First-principles data

PET-OMat-S (machine-learned potential) gives tetragonal ordered TiGa0.5Al0.5 (110) (space group P4/mmm) (thickness t = 4.0 Å) a surface energy γ of 1.44 J/m^2. PET-OMat-S (machine-learned potential) gives wurtzite cadmium telluride (11-20) (thickness t = 11.7 Å) a surface energy γ of 0.16 J/m^2. r2SCAN+rVV10 gives the (101) surface of tetragonal Bi2O2Se (bismuth oxyselenide) (space group I4/mmm) (thickness t = 11.1 Å) (remark: doubtful: it includes the strain energy of another functional's geometry) a surface energy γ of 0.65 J/m^2. PET-OMat-S (machine-learned potential) predicts that tetragonal ordered PbS0.25Se0.75 (110) (space group P4/mmm) (thickness t = 9.1 Å) has a surface energy γ of 0.21 J/m^2.